r2SCAN+D3(BJ) run on Cr2S3Se [P3m1], -0.5% biaxial strain in the (0001) plane finished: elastic strain energy = 0.691 meV per atom, ⟨σ_∥⟩ (tension positive) = -1.268 GPa